Calculated properties

* SrLa2Ta2N6 (space group I4/mmm), electrons as charge carriers: r²SCAN with spin–orbit coupling (remark: The undoped crystal's own electrons and holes change the coefficient by 10 μV/K or more up to 10¹⁹ per cm³ at 600 K and up to 10²⁰ at 900 K, and the second set's often at heavier doping and lower temperature too. Those values hang on the gap, and on giving electrons and holes the same relaxation time. r2SCAN usually makes a gap too narrow. HSE06 gives these bands a gap of 0.85 eV) Seebeck coefficient S at T = 600 K and doping concentration 1e+18 cm⁻³ -216 μV/K, Seebeck coefficient S at T = 600 K and doping concentration 1e+19 cm⁻³ -353 μV/K, Seebeck coefficient S at T = 600 K and doping concentration 1e+20 cm⁻³ -219 μV/K, Seebeck coefficient S at T = 600 K and doping concentration 1e+21 cm⁻³ -62 μV/K
* Sc3Sb2Te (space group P63/mmc): PBEsol with spin–orbit coupling superconducting transition temperature for μ* = 0.10 0.00 K, superconducting transition temperature for μ* = 0.16 0.00 K
* caesium tellurite (space group P321): r²SCAN+rVV10 (remark: without LO-TO splitting) maximum zone-center phonon frequency (no LO-TO splitting) 767 cm^-1
* Ba2YNbO6 (space group Fm-3m): DFT (r2SCAN) energy above hull (E_hull) 0.0 meV atom⁻¹, cohesive energy per atom 6.56 eV per atom, crystal density 6.06 g/cm3; vs measured: density = 6.11 g/cm³
* Li7TaO6 (space group R3): hybrid DFT (HSE06) high-frequency dielectric constant 3.13, index of refraction 1.77, n_max − n_min 0.037, reflectance R (hν < E_g) 0.077, electronic polarizability α_e 12.7 Å³ per formula unit
* MgBeTe2 (space group P-4m2), electrons as charge carriers: HSE06 with spin–orbit coupling Seebeck coefficient S at T = 900 K and doping concentration 1e+18 cm⁻³ -673 μV/K, Seebeck coefficient S at T = 900 K and doping concentration 1e+19 cm⁻³ -475 μV/K, Seebeck coefficient S at T = 900 K and doping concentration 1e+20 cm⁻³ -281 μV/K, Seebeck coefficient S at T = 900 K and doping concentration 1e+21 cm⁻³ -123 μV/K
* Cd2ZnTe2Se (space group Cmc21): r²SCAN with spin–orbit coupling relaxation-time-normalized electrical conductivity of the undoped crystal at 600 K 3.5e-05 ×10¹⁸ per Ω m s, relaxation-time-normalized electrical conductivity of the undoped crystal at 900 K 0.0030 ×10¹⁸ per Ω m s
* LiGaRh4O8 (space group F-43m), holes: HSE06 with spin–orbit coupling Seebeck coefficient S at T = 900 K and doping concentration 1e+18 cm⁻³ 878 μV/K, Seebeck coefficient S at T = 900 K and doping concentration 1e+19 cm⁻³ 680 μV/K, Seebeck coefficient S at T = 900 K and doping concentration 1e+20 cm⁻³ 481 μV/K, Seebeck coefficient S at T = 900 K and doping concentration 1e+21 cm⁻³ 284 μV/K
* Ag2In2GeSe6 (space group Cc), electrons as charge carriers: HSE06 with spin–orbit coupling Seebeck coefficient S at T = 300 K and doping concentration 1e+18 cm⁻³ -282 μV/K, Seebeck coefficient S at T = 300 K and doping concentration 1e+19 cm⁻³ -114 μV/K, Seebeck coefficient S at T = 300 K and doping concentration 1e+20 cm⁻³ -34 μV/K
* ε-Ag3Sn (space group Pmmn): DFT (r2SCAN) root-mean-square displacement of Ag along one axis at 298 K 0.119 angstrom, root-mean-square displacement of Sn along one axis at 298 K 0.105 angstrom
* PbAl2S4 (space group Cccm), electrons as charge carriers: r²SCAN with spin–orbit coupling highest power factor normalised by the relaxation time at 300 K 6.4 ×10¹⁰ W/(m K² s), highest power factor normalised by the relaxation time at 600 K 14 ×10¹⁰ W/(m K² s), highest power factor normalised by the relaxation time at 900 K 20 ×10¹⁰ W/(m K² s)
* Sc2SiO4(CO3) (space group P-1), electrons as charge carriers: HSE06 with spin–orbit coupling highest power factor normalised by the relaxation time at 300 K 11 ×10¹⁰ W/(m K² s), highest power factor normalised by the relaxation time at 600 K 14 ×10¹⁰ W/(m K² s), highest power factor normalised by the relaxation time at 900 K 14 ×10¹⁰ W/(m K² s)
* GaSi23 (space group Pm-3n): DFT (r2SCAN) mean phonon frequency ⟨ω⟩ for Ga atoms 22 cm^-1, mean phonon frequency ⟨ω⟩ for Si atoms 319 cm^-1
* CuIn5Se4S4 (space group P-42m), holes: r²SCAN with spin–orbit coupling (remark: The undoped crystal's own electrons and holes change the coefficient by 10 μV/K or more up to 10¹⁹ per cm³ at 600 K and up to 10²⁰ at 900 K, and the second set's often at heavier doping and lower temperature too. Those values, of which some even have their sign reversed, hang on the gap, and on giving electrons and holes the same relaxation time. r2SCAN usually makes a gap too narrow. HSE06 gives these bands a gap of 1.34 eV; The holes are so heavy that they may hop rather than move in bands, which the calculation assumes) Seebeck coefficient S at T = 300 K and doping concentration 1e+18 cm⁻³ 760 μV/K, Seebeck coefficient S at T = 300 K and doping concentration 1e+19 cm⁻³ 562 μV/K, Seebeck coefficient S at T = 300 K and doping concentration 1e+20 cm⁻³ 366 μV/K, Seebeck coefficient S at T = 300 K and doping concentration 1e+21 cm⁻³ 182 μV/K
* alpha-strontium carbodiimide, at 300 K: DFT (r2SCAN) wavenumber below which vibrational modes carry 50% of the heat current 61 cm^-1, wavenumber below which vibrational modes carry 90% of the heat current 141 cm^-1
* Ca3SeO6 (space group R-3), at 300 K: DFT (r2SCAN) lattice thermal conductivity along the a axis 9.2 W/(m K), κ_L,b 9.2 W/(m K), lattice thermal conductivity κ_l in the c direction 8.3 W/(m K)
* Ca2RuSbO6 (space group P21/c), at 600 K: DFT (r2SCAN) cubic-to-harmonic force ratio in percent at classical thermal displacements 24, four-phonon scattering as a percentage of all scattering of heat-carrying phonons 15, percentage contribution of tunneling to thermal conductivity 22
* CuNiF6 (space group R-3): r²SCAN+U mean phonon frequency ⟨ω⟩ for Cu atoms 282 cm^-1, mean phonon frequency ⟨ω⟩ for Ni atoms 286 cm^-1, mean phonon frequency ⟨ω⟩ for F atoms 316 cm^-1
* BaMgPF (space group P4/nmm), at 600 K: DFT (r2SCAN) lattice thermal conductivity κ_L of an individual 100 nm crystallite along the a axis 2.8 W/(m K), lattice thermal conductivity along the b axis within a single 100 nm grain 2.8 W/(m K), c-axis lattice thermal conductivity of a single 100 nm grain 0.82 W/(m K)
* CrNbS5 (space group P21/m): r²SCAN+rVV10 (remark: without LO-TO splitting) maximum zone-center phonon frequency (no LO-TO splitting) 526 cm^-1
* Zn3InGaO6 (space group R3m): DFT (r2SCAN) maximum longitudinal piezoelectric coefficient e_33* 0.37 C/m2, effective d_33 along the optimum direction 2.1 pC/N, maximum shear piezoelectric charge constant 3.3 pC/N, absolute hydrostatic piezoelectric constant d_h 0.5 pC/N, highest longitudinal piezoelectric coefficient g 21.0 mV m/N, max. thickness-mode k² 0.5 %
* La3CoAlS7 (space group P63): DFT (r2SCAN) specific heat capacity at 300 K 0.380 kJ/(kg K)
* YSnF7 (space group P21): DFT (r2SCAN) (remark: signs depend on the cell's orientation) e14 0.05 C/m2, e16 -0.18 C/m2, e21 -0.32 C/m2, e22 -0.31 C/m2, e23 -0.07 C/m2, e25 0.01 C/m2
* La2Ir2Cu (space group Immm): DFT (r2SCAN) ω_p (E ∥ a) 4.8 eV, ħω_p,b 3.5 eV, plasma energy along the c axis 3.8 eV
* spinel ZnCo2S4: DFT (r2SCAN) mean phonon frequency ⟨ω⟩ for Zn atoms 158 cm^-1, mean phonon frequency ⟨ω⟩ for Co atoms 265 cm^-1, mean phonon frequency ⟨ω⟩ for S atoms 310 cm^-1
* zinc tantalate (space group P321), at 300 K: DFT (r2SCAN) lattice thermal conductivity along the a axis 4.5 W/(m K), κ_L,b 4.5 W/(m K), lattice thermal conductivity κ_l in the c direction 6.1 W/(m K)
* SrScIrO6 (space group P312): DFT (r2SCAN) average on-site IFC (Sr) 86 N/m, average on-site IFC (Sc) 191 N/m, average on-site IFC (Ir) 769 N/m, average on-site IFC (O) 193 N/m
* Ag2In2Te3Se (space group C2): r²SCAN with spin–orbit coupling (remark: The undoped crystal's own electrons and holes change the coefficient by 10 μV/K or more up to 10¹⁸ per cm³ at 600 K and up to 10¹⁹ at 900 K, and the second set's often at heavier doping and lower temperature too. Those values, of which some even have their sign reversed, hang on the gap, and on giving electrons and holes the same relaxation time. r2SCAN usually makes a gap too narrow. HSE06 gives these bands a gap of 0.79 eV) undoped conductivity-to-relaxation-time ratio in the third most conductive principal direction at 300 K 0.00044 ×10¹⁸ per Ω m s, undoped conductivity-to-relaxation-time ratio in the third most conductive principal direction at 600 K 0.057 ×10¹⁸ per Ω m s, undoped conductivity-to-relaxation-time ratio in the third most conductive principal direction at 900 K 0.36 ×10¹⁸ per Ω m s
* NdPt3B (space group P4mm), holes: r²SCAN with spin–orbit coupling (remark: The undoped crystal's own electrons and holes change the coefficient by 10 μV/K or more up to 10²¹ per cm³ at 300 K, up to 10²¹ at 600 K and up to 10²¹ at 900 K, and the second set's often at heavier doping and lower temperature too. Those values, of which some even have their sign reversed, hang on the overlap, and on giving electrons and holes the same relaxation time. r2SCAN can close a real gap. In the DFT code and without spin-orbit coupling, HSE06 gives these bands no gap) Seebeck coefficient S at T = 300 K and doping concentration 1e+18 cm⁻³ -2 μV/K, Seebeck coefficient S at T = 300 K and doping concentration 1e+19 cm⁻³ -2 μV/K, Seebeck coefficient S at T = 300 K and doping concentration 1e+20 cm⁻³ -2 μV/K, Seebeck coefficient S at T = 300 K and doping concentration 1e+21 cm⁻³ 0 μV/K
* Li5AlO4 (space group Pmmn), at 600 K: DFT (r2SCAN) cubic-to-harmonic force ratio in percent at classical thermal displacements 27, four-phonon scattering as a percentage of all scattering of heat-carrying phonons 11, percentage contribution of tunneling to thermal conductivity 23
* sodium hexafluorophosphate (space group Fm-3m): DFT (r2SCAN) (remark: has imaginary modes) wavenumber of the most imaginary phonon mode -40 cm^-1, ω_max 918 cm^-1, ω_LO,max at Γ 918 cm^-1
* SrMg2Pd (space group Cmcm): DFT (r2SCAN) plasma frequency 4.5 eV, rms Fermi velocity √⟨v_F²⟩ 0.58 ×10⁶ m/s, ω_log 12 meV, coupling-weighted RMS phonon energy 17 meV, EPC constant λ × second moment of the phonon energy ⟨ω²⟩ 87 meV², λ-weighted median phonon energy 12 meV